First-principles data

crystal & space group & functional & calculated band gap indirectness (E$_{dir}$ − E$_{g}$) from the optimally tuned hybrid [eV] & tuned short-range exact-exchange mixing parameter [%] & mean-square spread of the Wannier orbital chosen for optimal tuning [Å²] \\
\hline
tetragonal calcium silicon nitride (CaSiN$_{2}$) & I$\bar{4}$2d & an optimally tuned hybrid (PBE-based) & 0.15 & 24.4 & 1.61 \\